Calculated properties

1. P63mc CdSe(10-10) on Fm-3m Mg2Sn(111): r2SCAN+rVV10 work of separation 0.69 J/m², shortest distance across 2.56 Å, interface dipole 1.51 eV
2. F-43m AlAs(110) on Amm2 KNbO3(010): r2SCAN+rVV10 work of separation 1.34 J/m², shortest distance across 1.83 Å, interface dipole 1.54 eV
3. PtGe(101) (Pnma)/Bi3Se4(0001) (R-3m) interface: r2SCAN+rVV10 work of separation 1.11 J/m², shortest distance across 2.54 Å, contact potential 0.28 eV
4. MgAu(100) (Pm-3m)/BaBr2(100) (Pnma) interface: r2SCAN+rVV10 (remark: this method failed a lab check: work of separation) work of separation 0.50 J/m²
5. TiN(001)/YF3(010): r2SCAN+rVV10 (remark: this method failed a lab check: a work of adhesion's change between two substrates) work of separation 0.46 J/m², work of adhesion (at most twice the metal's surface energy) 0.46 J/m², contact angle 138 degrees
6. ZrGe(110) (Pnma)/InGaSb2(100) (P-4m2) [zincblende (110)] interface: r2SCAN+rVV10 (remark: this method failed a lab check: work of separation) work of separation 1.22 J/m²
7. TiSi2(010) (Cmcm)/PbS(110) (Fm-3m) interface: r2SCAN+rVV10 (remark: this method failed a lab check: work of separation) work of separation 1.51 J/m²
8. Au(111)/AlN(10−10): r2SCAN+rVV10 (remark: this method failed its lab check) work of separation 1.86 J/m², work of adhesion (at most twice the metal's surface energy) 1.86 J/m²
9. Fd-3m Gd2Ti2O7(100) on Fm-3m SrO(100): r2SCAN+rVV10 work of separation 1.23 J/m², shortest distance across 2.02 Å, interface dipole 3.39 eV
10. Sr2B2O5(001) (P2_1/c)/LaAlO3(110) (Pm-3m) interface: r2SCAN+rVV10 work of separation 1.39 J/m², shortest distance across 2.41 Å, interface dipole -1.65 eV
11. TiAl(101) (P4/mmm)/Co2Si(001) (Pnma) interface: r2SCAN+rVV10 work of separation 4.22 J/m², shortest distance across 2.33 Å, contact potential -0.36 eV
12. CaMnO3(010) (Pnma)/SrTiN2(001) (P4/nmm) interface: r2SCAN+rVV10 work of separation 3.67 J/m², shortest distance across 1.94 Å, interface dipole 3.65 eV